Calculated properties

Compound; Symmetry; Method; Result
rhombohedral indium aluminum oxide (InAlO3); #161; DFT-r2SCAN; "crystallographic density D_x 6.193 g/cm³; ⟨d_NN⟩ 1.930 Å; cell parameter a 5.145 Å; c lattice constant 13.32 Å; average distance from the In site to its 6 nearest neighbors 2.195 Å"
Cs2NaTa3O9; P-3m1; DFT-r2SCAN; "crystallographic density D_x 8.088 g/cm³; ⟨d_NN⟩ 2.190 Å; cell parameter a 5.747 Å; c lattice constant 7.002 Å; average distance from the Cs site to its 12 nearest neighbors 2.885 Å"
orthorhombic intermetallic LaAgAu3; #44; DFT-r2SCAN; "crystallographic density D_x 12.79 g/cm³; ⟨d_NN⟩ 2.763 Å; cell parameter a 4.912 Å; lattice parameter b 6.643 Å; c lattice constant 6.667 Å; mean interatomic distance between gold and its 9 nearest neighbouring atoms 2.999 Å"
tetragonal intermetallic BaEu4Y; #123; DFT-PBEsol; "crystallographic density D_x 5.940 g/cm³; ⟨d_NN⟩ 3.664 Å; cell parameter a 3.827 Å; c lattice constant 15.92 Å; average distance from the Y site to its 12 nearest neighbors 3.667 Å"